DFT results

At the DFT (r2SCAN) level, F1 Mo1 O5 V1 (P21) shows a net magnetic moment of 0.00 μB per atom.

According to r²SCAN+rVV10, As1 Cs1 In2 Sb1 (Pmmn) has a net magnetic moment of 0.00 μB per atom.